- β-Si3N4(0001) with 6.0 NH2 and 6.0 NH per nm², etch step (*N)2(*NH)Si(NH2) + HF(g) → (*N)2SiF(NH2)···*NH2 (HF adding across the Si-N back bond (to *NH), with a neighbouring group of the surface as the proton's relay), 1.50 nm² cell: ωB97M-V//r²SCAN+rVV10 (remark: not checked against measurements) E_ads before reaction (negative = bound) -0.68 eV, product energy with respect to the separated reactants 0.35 eV
- OSG (SiCOH) with one methyl group per three Si atoms (modeled as Si30C10O55H30), one Xe atom, at one cell's lowest site, centred 2.55 Å from the nearest atom of the undisturbed glass, closest contact Xe to H 3.04 Å: rev-vdW-DF2 on r²SCAN+rVV10 geometries (remark: not checked against measurements; the glass is a bond-switching model) solution energy (relative to the free gas, negative if bound) -0.18 eV
- CrB-type NbB [Cmcm]: rev-vdW-DF2 (remark: not checked against measurements) ΔfH at T = 298 K within the harmonic approximation -0.805 eV per atom
- gas-phase reaction cyclo[C(CH3)(SiCl3)CHCHCHCH] → cyclo[C(CH2)CHCHCHCH] + SiHCl3: transition-state theory on ωB97M(2)//PBE0-D3(BJ) with Lindemann falloff (remark: the same calculation in ωB97M-V missed its lab check on main-group rates) log10 of the rate constant in s⁻¹ at 300 °C in 100 Pa of N2 -18.9
- an isolated pair of neutral B and Rb atoms, lowest electronic state found, classical scattering by the repulsive part of the potential, B striking Rb at rest, by laboratory energy: scalar-relativistic r²SCAN (remark: not checked against measurements) nuclear stopping cross section per target atom at a projectile energy of 113 eV 57.3 eV Å², nuclear stopping cross section per target atom at a projectile energy of 338 eV 90.8 eV Å², nuclear stopping cross section per target atom at a projectile energy of 1126 eV 131 eV Å², nuclear stopping cross section per target atom at a projectile energy of 3379 eV 159 eV Å²
- hydroxylated ZrO2(-111) in the monoclinic phase, with 4.5 bridging OH/nm², reaction [C4H9S]* + MoCl5 → Cl* + [C4H9S]MoCl4 at a full inhibitor layer of butanethiol (bound by BuSH + OH* → C4H9S* + H2O; 3.0 per nm²), 1.33 nm² cell, gas at 10 Pa: transition-state theory on optB88-vdW//r²SCAN+rVV10 (remark: not checked against measurements; in the adsorbed product the ligand only bridges to the surface; with estimated vibrations) −kB d ln k_des/d(1/T) of the gaseous product at 400 °C 1.89 eV, log10 of the rate coefficient for desorption of the gaseous product in s⁻¹ at 400 °C 5.5
- interstitially incorporated O2 molecule in amorphous indium-gallium oxide (In:Ga molar ratio of 2:1), at a site beside a void where it rests at charge 0 as a triplet O2 molecule, with O bonded to no metal, and O bonded to no metal: HISS (remark: a learned potential made the glass; not checked against measurements, and a related check on crystals missed; one site in one model; includes a lasting rearrangement of the glass) (0/-2) defect level below the bottom of the conduction band 0.56 eV, (-1/-2) defect level below the bottom of the conduction band 0.56 eV
- reaction Ru(acac)2(CO)2* → Ru(acac)2(CO)* + CO* on Ru(0001) precovered with 5.0 H per nm², 1.59 nm² cell, acac: acetylacetonate: harmonic transition-state theory on optB88-vdW//rev-vdW-DF2 (remark: the same calculation in rev-vdW-DF2 missed its lab check on clean surfaces' barriers; the search may have missed a lower arrangement of the layer; may be too fast, as any rise to the separated fragments isn't counted) lg(k_fwd/s⁻¹) at 200 °C 11.8, lg(k_fwd/s⁻¹) at 300 °C 11.9, lg(k_fwd/s⁻¹) at 400 °C 12.0
- *MoO2Br2 → *MoO2Br + *Br on Mo(110) predosed with oxygen to 6.2 atoms nm⁻², 1.12 nm² cell: rev-vdW-DF2 (remark: this method missed its lab check on clean surfaces' barriers; the layer rearranges into a higher form than its reference, and a lower one may exist; it may split as it lands) barrier height from the adsorbed reactant to the transition state 0.35 eV
- reaction Ni(PF3)4(g) + 1/2 [Al(N(CH3)2)3]2(g) → NiAl(s) + 4 PF3(g) + 3 CH3NCH2(g) + 3/2 H2(g): RPBE//rev-vdW-DF2 (remark: this method missed its lab check, putting depositions too far uphill) ΔE_elec of reaction 4.11 eV, free energy of reaction, ΔGr, at 200 °C and a partial pressure of 1 bar for each gas -1.96 eV, free energy of reaction, ΔGr, at 300 °C and a partial pressure of 1 bar for each gas -3.05 eV, free energy of reaction, ΔGr, at 400 °C and a partial pressure of 1 bar for each gas -4.13 eV
- O at the Σ3 (112)[1-10] symmetric tilt grain boundary in fcc Rh, one solute atom per 0.71 nm²: r²SCAN (remark: not checked against measurements) surface binding energy of the solute relative to an interstitial site in bulk Rh, negative for binding, at the most stable site on either fracture surface -3.34 eV
- amorphous SiO2 slab bearing 4.1 OH per square nanometer of surface, band of the bend of OH bonded to Si (mixed with the Si-O stretch of OH bonded to Si; motion of the slab's own bonds; the higher in wavenumber of 2 such; one mode per cell) at the reacting site before the step O-H* + SiPh(OMe)3 → O-SiPh(OMe)2* + MeOH, 1.5 nm² cell: GGA-PBEsol (remark: not checked against measurements; one small patch, and a learned potential made the glass; less sure, as it couples to atoms that were held) IR intensity per cell with the field normal to the surface 76 km/mol
- amorphous Al2O3 surface bearing 7.2 OH groups per nm², reaction O-H* + Mo(NtBu)2(NMe2)2 → O-Mo(NtBu)(NHtBu)(NMe2)2* (Mo(NtBu)2(NMe2)2 = bis(tert-butylimido)bis(dimethylamido)molybdenum), 2.22 nm² cell: r²SCAN+rVV10 (remark: not checked against measurements; one patch of a glass that a learned potential made; the product is barely a minimum; the slab has a lower form) reaction energy from the separated reactants to the adsorbed products -1.77 eV
- the reaction CH3C(O)O* + O* → CH2C(O)O* + OH* on Co(0001): RPBE//rev-vdW-DF2 (remark: not checked against measurements) ΔE_rxn (species adsorbed separately) 1.33 eV
- CH2 on an unpassivated Ge(100) wafer surface, p(2×2) with buckled dimers, coverage 0.78 per nm², intact: r²SCAN+rVV10 (remark: at best metastable, as a reacted form is lower in r2SCAN+rVV10) E_def(surface) 0.72 eV, deformation energy of the adsorbate 0.19 eV, E_int between the deformed adsorbate and surface -4.69 eV, adsorption energy contribution from nonlocal vdW correlation -0.13 eV, ΔZPE_ads 0.23 eV, highest harmonic wavenumber of the adsorbate 3147 cm⁻¹
- interstitial hydrogen in amorphous Ga2O3, 180-atom sample no. 4: DD-PBE0 + transition-state theory with r²SCAN prefactors (remark: a learned potential made the glass; the activation energy is too high, to judge by measurements) activation energy of the defect diffusion coefficient, charge +1, 100–400 °C 1.19 eV, log10 of the diffusion pre-exponential factor D0 in cm²/s, charge state +1, 100 to 400 °C -1.9